Crystal, Case, Theory, O-H distance in the transition state (breaking bond) [Å], Magnitude of the transition state's imaginary frequency (rigid slab) [cm-1], Net Bader charge on the adsorbate in the transition state [e], Zero-point correction to the forward barrier [eV]
decomposition of surface-bound COH to surface-bound CO and hydrogen adatom on Ir(100), -, rev-vdW-DF2, 1.24, 1514, -0.15, -0.15
the reaction HCOOH* → HCOO* + H* on Mo(110) precovered with 1.7 C6H6 per nm², 1.75 nm² cell, rev-vdW-DF2, 1.26, 1317, -1.25, -0.18